SrCa2Pd2 (P4/mbm), (100) surface, 7.9 Å film by DFT-HSE06 => electron work function 2.42 eV
orthorhombic NaHg (Cmcm, #63), (001) facet, 7.7 Å thick film by DFT-PBEsol (remark: doubtful) => electron work function 2.97 eV
Y2ScGe2 (P4/mbm), (101) surface, 9.1 Å film by r2SCAN+D3(BJ) => electron work function 3.25 eV
HfNb2Si2, (100) thin film, ≈10-Å-thick layer with the outermost Nb substituted by Ta, indices in the ordered crystal's lattice basis by DFT-PBEsol => electron work function 4.41 eV
Mo2Zn, (10-10) thin film, ≈12-Å-thick layer, film plane {211} in the underlying cubic frame, outermost Mo exchanged for Al by DFT-HSE06 (remark: doubtful) => electron work function 4.62 eV
Ru2PtAl3 (P4/mmm), (101) surface, 8.6 Å film by DFT-PBEsol => electron work function 4.03 eV
Ni3Ge2 (R-3m), (0001) surface, 12.2 Å film by DFT-r2SCAN => electron work function 4.73 eV
Ca4YSe5 (I4/mmm), (001) surface, 14.6 Å film by HISS => electron work function 2.16 eV
ordered ScSBr0.5I0.5, neutral vacant iodine site (VI) in a sheet, 36 atoms per supercell by DFT-r2SCAN (remark: doubtful) => electron work function 4.40 eV
tetragonal Ta2RuPt (I4/mmm, #139), (100) facet, 6.1 Å thick film by DFT-HSE06 => electron work function 4.70 eV
monoclinic IrNi3B2 (C2/m, #12), (100) facet, 11.3 Å thick film by DFT-PBEsol => electron work function 5.21 eV
SrCu3, (11-20) film, about 10 Å thick, with Zn for the outermost Cu by DFT-PBEsol => electron work function 3.38 eV
La3AuAl3Si2 (P-62m), (10-10) surface, 18.7 Å film by HISS => electron work function 2.37 eV
hexagonal MoPt3Ni3 (P63/m, #176), (0001) facet, 8.6 Å thick film by vdW-DF2 => electron work function 5.60 eV
ZrReSe4 (C2/m), sheet, 1 layer by DFT-r2SCAN => electron work function 5.47 eV
Ba2AuCu, (11-20) thin film, thickness of about 9 Å, with substitution of the outermost Au by Hg by DFT-PBEsol => electron work function 2.70 eV